Simulation summary

We ran PBEsol on Si: silicon with 2 B, 1 F and 1 H added, and 1 Si removed, in charge state −1, structure b8de82 and found that its energy relative to the starting structure is 0.43 eV.